Computed values

1. trigonal InAlBN$_3$ in P3m1, No. 156: r2SCAN (remark: doubtful) hole mass (harmonic mean over directions) 0.581 m_e
2. monoclinic Bi$_3$Se$_4$Br in C2/m, No. 12, uniaxially strained by +1.6% along [010]: GFN1-xTB (tight binding) energy relative to the unstrained cell 1.233 meV/atom, uniaxial stress, positive in tension 0.969 GPa
3. rhombohedral Co$_3$Ni$_2$Si$_{10}$ in R$\bar{3}$m, No. 166: PET-OMat-S (machine-learned potential) bulk modulus 157 GPa
4. Mg3Zn2O5 in R-3m, -1% uniaxial strain along [1-100]: rigid-ion Morse (force field) energy relative to the unstrained cell 0.793 meV/atom, uniaxial stress, positive in tension -2.729 GPa